First-principles data

[r²SCAN] cubic perovskite CsCaF3 (Pm-3m): volume per atom = 18.5 Å^3/atom
[mBJ] Mg2Hg2S3Se (P3m1, trigonal): hole effective mass m_h* harmonically averaged over directions = 0.502 m0
[HSEsol] MnS (P63/mmc), on the lattice of MnSe: net spin moment = 0.00 Bohr magnetons per atom
[PBE] NbZnLaSrO6 (F-43m, cubic): volume per atom = 13.1 Å^3/atom